Simulation summary

crystal  space group  case  theory  p-type carrier mobility at 900 K computed with AMSET [cm²/(V s)]  AMSET hole mobility along the second-best axis at 900 K [cm²/(V s)]  ratio of POP to total scattering rate for holes in the pristine crystal at T = 900 K [%]  intrinsic hole–polar-phonon scattering rate at 900 K [per ps]  AMSET carrier mobility at a p-type doping level of 10¹⁹ cm⁻³ and T = 900 K [cm²/(V s)]  electrical conductivity σ computed with AMSET for 10¹⁹ cm⁻³ hole doping at 900 K [S/cm]
AgCu₂Sc₃Se₆  P31m  temperature: 900, bands: hse06, carriers: holes, doping: 19  AMSET without the carriers' screening of phonons (r2SCAN's bands fitted to HSE06's, with spin-orbit coupling)  10  8  97  235.6  10  16